Computed values

Zr(NMe2)4 adsorbed on bare α-Al2O3(0001), coverage 0.73 per nm², intact; r2SCAN+rVV10; shortest bond from adsorbate Zr to surface O: 2.37 Å; shortest bond from adsorbate N to surface Al: 1.89 Å; largest change in Zr-N bond length on adsorption: 0.295 Å; largest change in C-N bond length on adsorption: 0.041 Å; largest change in C-H bond length on adsorption: -0.016 Å